formula & case & method & remark & enthalpy change from the free reactants at 298 K [kJ/mol] \\
\hline
post-reaction complex of the gas-phase protolysis RhF$_{6}$ + (CH$_{3}$)$_{3}$CNH$_{2}$ → Rh((CH$_{3}$)$_{3}$CNH)F$_{5}$ + HF & quartet & ωB97M-V//ωB97X-D3(BJ) & not checked against measurements & -278.4 \\
intermediate of the gas-phase ligand exchange Ti(N(CH3)2)4 + SiH2I2 → Ti(N(CH3)2)3I + SiH2IN(CH3)2 & singlet, with both the old and the new bonds & r²SCAN-D4//ωB97X-D3(BJ) & not checked against measurements & -15.2 \\
product complex of the gas-phase protolysis Mo(N(CH3)2)4 + CH3CH(CH3)OH → Mo(CH3CH(CH3)O)(N(CH3)2)3 + HN(CH3)2 & singlet & ωB97M-V//ωB97X-D3(BJ) & not checked against measurements & -63.8 \\